Calculated properties

| formula | case | functional | remark | result |
|---|---|---|---|---|
| a-In–Ga–Zn–O with cation ratio In:Ga:Zn = 1:2:1 | Ga atom (bonded to 4 O at 1.81 to 1.87 Å), defect-free, melt-quenched sample 5 | HSE06 on r2SCAN geometries | such values missed their lab check; a learned potential made the glass | ⁷¹Ga quadrupole coupling constant (C_Q) 18.0 MHz |
| a-In–Ga–Zn–O with cation ratio In:Ga:Zn = 1:3:2 | Ga atom (bonded to 5 O; 3.58 Å from the defect) at an O vacancy holding one H (charge -1; as H on metal; the missing O was bonded to 2 Ga and 2 Zn; nearest metals Ga at 1.8 Å, Zn at 2.2 Å, Ga at 2.4 Å, Zn at 3.3 Å and Ga at 3.6 Å) | LAK on r2SCAN geometries | such values missed their lab check; a learned potential made the glass; metals trap two of the electrons, and in HSE06 such forms are almost never as stable as charge +1 | ⁷¹Ga quadrupole coupling constant (C_Q) -13.6 MHz |
| amorphous In-Ga mixed oxide with a molar In-to-Ga ratio of 1:1 | Ga atom (bonded to 4 O; 3.89 Å from the defect) at an O vacancy holding one H (charge +1; as H on metal; the missing O was bonded to 3 In and 1 Ga; nearest metals Ga at 1.9 Å, In at 2.3 Å, In at 2.6 Å, In at 2.7 Å and Ga at 3.6 Å) | r2SCAN | such values missed their lab check; a learned potential made the glass | ⁷¹Ga quadrupole coupling constant (C_Q) 19.9 MHz; quadrupolar asymmetry parameter ηQ 0.19 |
| amorphous Ga-Zn mixed oxide with a molar Ga-to-Zn ratio of 5:1 | Ga atom (bonded to 5 O at 1.90 to 1.97 Å), defect-free, melt-quenched sample 3 | r2SCAN | such values missed their lab check; a learned potential made the glass | ⁷¹Ga quadrupole coupling constant (C_Q) 18.0 MHz; quadrupolar asymmetry parameter ηQ 0.22 |